| crystal | symmetry | system | theory | remark | result |
|---|---|---|---|---|---|
| KTaO3 | R-3 | (11-20) surface, 8.1 Å film | TM | - | ionization potential (IP) 6.36 eV |
| CsRbO2Cl | Cm | (010) surface, 9.7 Å film | GGA-PBEsol | - | electronic density of states near the Fermi level (within about 0.2 eV) 1.270 states/eV per atom |
| RuRhAlSi | F-43m | - | r²SCAN+D3(BJ) | - | electronic density of states near the Fermi level (within about 0.2 eV) 0.292 states/eV per atom; average band velocity magnitude at EF 3.969 10⁵ m/s |
| NaZr2TiF11 | C2/m | neutral point defect O_i, 30-atom supercell, referenced to the pure elements | HSE | doubtful: it includes the strain energy of another functional's geometry | energy of formation -4.55 eV |
| VCo3(311) | Pm-3m | thickness t = 5.2 Å | r²SCAN | doubtful | computed Eg 0.00 eV |
| Sc2CdSe4 | I41/amd | - | MS0 | - | computed widest DOS gap near the Fermi level EF 0.915 eV; computed gap between the highest occupied and lowest unoccupied levels 0.915 eV |
| chalcopyrite CuInTe2 | - | point defect Ta_In, 1 out of 8 | GGA-PBEsol | - | substitution energy 2.33 eV |
| NiAl | P-3m1 | point defect In_Al (next to 9 Al and 3 Ni), 1 out of 27 | r²SCAN | doubtful: the cells may be in different spin or electronic states, so their differences needn't come from the stated change | total spin magnetic moment of the cell 12.13 Bohr magnetons |